* Ni/Cu(100) (single adatom): RPBE (remark: the same calculation in r2SCAN+rVV10 missed its lab check on barriers) surface migration energy by the hopping mechanism, easiest direction 0.749 eV, exchange diffusion barrier with a surface atom 0.670 eV